First-principles data

At the GGA-PBE level, trigonal YAl4BN6 [P3m1] (remark: doubtful) shows a directionally averaged hole effective mass (harmonic mean) of 0.992 m_e.
According to GGA-PBEsol, monoclinic ordered Ge0.75Si0.25O2 [C2/m] has a directionally averaged hole effective mass (harmonic mean) of 1.277 m_e.
According to GGA-PBEsol, trigonal Zn3S2Se [P3m1] (ε_biax = +4.5% in the (0001) plane) has a directionally averaged hole effective mass (harmonic mean) of 0.344 m_e, an energy relative to the unstrained structure of 33.73 meV atom⁻¹ and a mean biaxial stress (tension positive) of 5.834 GPa.
According to PBE+D3(BJ), monoclinic Hg2ZnTe3 [C2] (remark: doubtful) has a directionally averaged hole effective mass (harmonic mean) of 0.426 m_e.